Computed values

Compound & Space group & Case & Theory & Result \\
\hline
LaTiTaO6 & Pna21 & -2.25% biaxial strain in the (001) plane & DFT (PBE) & conduction-band effective mass 1.92 mₑ \\
tetragonal Sn2Co9Eu & I41/amd & - & PBE+U & total magnetic moment per atom 0.37 μ_B/atom \\